Computed values

compound, system, method, remark, energy relative to adsorbed F [eV]
interstitial fluorine just below the rhodium (111) surface, "the most weakly bound atom of an adsorbed layer of 10.6 F atoms/nm² (6 per cell), with the others left on the surface, most stable site 2.15 to 4.3 Å deep", r2SCAN+rVV10 on rescaled rev-vdW-DF2 geometries, "the same calculation in rev-vdW-DF2 missed its lab check on pure metals; the slab may have a lower magnetic state; metastable, as a structure with a displaced host atom lies lower", 4.44
subsurface interstitial F under the Al-terminated θ-CuAl2(001) surface, "the most weakly bound atom of an adsorbed layer of 5.5 F atoms/nm² (4 per cell), with the others left on the surface, most stable site 2.15 to 5 Å deep", BEEF-vdW on rescaled rev-vdW-DF2 geometries, the same calculation in rev-vdW-DF2 missed its lab check on pure metals, 1.61